At the r²SCAN+rVV10 level, a 5-atom Pt cluster on bare TiN(100) (lowest heaped or upright form) shows a shortest Pt-Pt distance within the cluster of 2.50 Å, a shortest distance to a surface N atom of 1.98 Å, a net Bader charge on the cluster of -1.81 e, a net Hirshfeld spin moment on the cluster of 0.0 μB and an adhesion energy against the free cluster frozen in this shape (positive if bound) of 11.20 eV.

According to r²SCAN+rVV10, an adsorbed Pt 4-mer on O-modified Ru(0001) (2×2 adlayer, θ = 1/4, hcp threefold sites) (energetically preferred 3D or upright adsorption geometry) (remark: the slab's magnetism may be an artefact) has a shortest Pt-Pt distance within the cluster of 2.57 Å, a shortest distance to a surface Ru atom of 2.58 Å, a net Bader charge on the cluster of -0.54 e, a net Hirshfeld spin moment on the cluster of 0.0 μB and an adhesion energy against the free cluster frozen in this shape (positive if bound) of 9.50 eV.

At the r²SCAN+rVV10 level, Pt_5 cluster on the clean ZrN(100) surface (energetically preferred 3D or upright adsorption geometry) shows a shortest Pt-Pt distance within the cluster of 2.61 Å, a shortest distance to a surface N atom of 2.09 Å, a net Bader charge on the cluster of -2.74 e, a net Hirshfeld spin moment on the cluster of 0.6 μB and an adhesion energy against the free cluster frozen in this shape (positive if bound) of 14.42 eV.

At the r²SCAN+rVV10 level, Pt_3 cluster adsorbed on Cu(100) (energetically preferred 3D or upright adsorption geometry) shows a shortest Pt-Pt distance within the cluster of 2.48 Å, a shortest distance to a surface Cu atom of 2.45 Å, a net Bader charge on the cluster of -0.89 e, a net Hirshfeld spin moment on the cluster of 0.9 μB and an adhesion energy against the free cluster frozen in this shape (positive if bound) of 7.68 eV.

At the r²SCAN+rVV10 level, a 2-atom Pt cluster on Si(111), with one CH3 on each top Si atom (lowest heaped or upright form) shows a shortest Pt-Pt distance within the cluster of 2.31 Å, a shortest distance to a surface H atom of 2.01 Å, a net Bader charge on the cluster of -0.12 e, a net Hirshfeld spin moment on the cluster of 2.0 μB and an adhesion energy against the free cluster frozen in this shape (positive if bound) of 1.06 eV.

According to r²SCAN+rVV10, a 6-atom Pt cluster on bare AlN(10-10) (lowest heaped or upright form) has a shortest Pt-Pt distance within the cluster of 2.50 Å, a shortest distance to a surface N atom of 2.09 Å, a net Bader charge on the cluster of -1.42 e, a net Hirshfeld spin moment on the cluster of 0.0 μB and an adhesion energy against the free cluster frozen in this shape (positive if bound) of 12.28 eV.

At the r²SCAN+rVV10 level, Pt5 cluster on defective freestanding 1L-MoS2, with 1 of every 16 top-face S atoms missing (most stable of the structures adsorbed flat) (remark: the flat form isn't level) shows a shortest Pt-Pt distance within the cluster of 2.55 Å, a shortest distance to a surface S atom of 2.21 Å, a net Bader charge on the cluster of -0.37 e, a net Hirshfeld spin moment on the cluster of 1.4 μB and an adhesion energy against the free cluster frozen in this shape (positive if bound) of 7.69 eV.

At the r²SCAN+rVV10 level, Pt_4 on one layer of hexagonal BN (h-BN) (energetically preferred 3D or upright adsorption geometry) shows a shortest Pt-Pt distance within the cluster of 2.50 Å, a shortest distance to a surface N atom of 2.22 Å, a net Bader charge on the cluster of -0.10 e, a net Hirshfeld spin moment on the cluster of 2.0 μB and an adhesion energy against the free cluster frozen in this shape (positive if bound) of 2.82 eV.

At the r²SCAN+rVV10 level, a 6-atom Pt cluster on the bare α-Al2O3(0001) surface (energetically preferred 3D or upright adsorption geometry) shows a shortest Pt-Pt distance within the cluster of 2.46 Å, a shortest distance to a surface O atom of 2.11 Å, a net Bader charge on the cluster of -0.79 e, a net Hirshfeld spin moment on the cluster of 1.7 μB and an adhesion energy against the free cluster frozen in this shape (positive if bound) of 8.28 eV.

According to r²SCAN+rVV10, Pt_3 cluster adsorbed on Al(111) (energetically preferred 3D or upright adsorption geometry) has a shortest Pt-Pt distance within the cluster of 2.51 Å, a shortest distance to a surface Al atom of 2.35 Å, a net Hirshfeld spin moment on the cluster of 0.0 μB and an adhesion energy against the free cluster frozen in this shape (positive if bound) of 10.15 eV.

According to r²SCAN+rVV10, an adsorbed Pt3 cluster on otherwise adsorbate-free wurtzite ZnO(10-10) (energetically preferred 3D or upright adsorption geometry) has a shortest Pt-Pt distance within the cluster of 2.37 Å, a shortest distance to a surface O atom of 2.04 Å, a net Bader charge on the cluster of -0.07 e, a net Hirshfeld spin moment on the cluster of 1.9 μB and an adhesion energy against the free cluster frozen in this shape (positive if bound) of 5.63 eV.

According to r²SCAN+rVV10, Pt_5 cluster adsorbed on Ta(110) (most stable of the structures adsorbed flat) has a shortest Pt-Pt distance within the cluster of 2.79 Å, a shortest distance to a surface Ta atom of 2.54 Å, a net Bader charge on the cluster of -4.54 e, a net Hirshfeld spin moment on the cluster of 0.0 μB and an adhesion energy against the free cluster frozen in this shape (positive if bound) of 29.81 eV.

At the r²SCAN+rVV10 level, Pt_2 on clean monoclinic HfO2(-111) (most stable of the structures adsorbed flat) (remark: a lower structure may have been missed) shows a shortest Pt-Pt distance within the cluster of 2.57 Å, a shortest distance to a surface O atom of 2.22 Å, a net Bader charge on the cluster of -0.23 e, a net Hirshfeld spin moment on the cluster of 1.6 μB and an adhesion energy against the free cluster frozen in this shape (positive if bound) of 4.62 eV.

According to PBEsol, Pt_6 cluster on uncovered β-Mo2N(001) (most stable of the structures adsorbed flat) has a shortest Pt-Pt distance within the cluster of 2.54 Å, a shortest distance to a surface Mo atom of 2.53 Å, a net Bader charge on the cluster of -2.89 e, a net Hirshfeld spin moment on the cluster of 0.0 μB and an adhesion energy against the free cluster frozen in this shape (positive if bound) of 22.58 eV.

At the r²SCAN+rVV10 level, Pt_3 cluster adsorbed on Ag(111) (energetically preferred 3D or upright adsorption geometry) shows a shortest Pt-Pt distance within the cluster of 2.46 Å, a shortest distance to a surface Ag atom of 2.63 Å, a net Bader charge on the cluster of -0.58 e, a net Hirshfeld spin moment on the cluster of 1.1 μB and an adhesion energy against the free cluster frozen in this shape (positive if bound) of 5.29 eV.

According to r²SCAN+rVV10, monolayer WS2 with an adsorbed Pt_4 cluster (energetically preferred 3D or upright adsorption geometry) has a shortest Pt-Pt distance within the cluster of 2.55 Å, a shortest distance to a surface S atom of 2.18 Å, a net Bader charge on the cluster of -0.04 e, a net Hirshfeld spin moment on the cluster of 1.7 μB and an adhesion energy against the free cluster frozen in this shape (positive if bound) of 4.78 eV.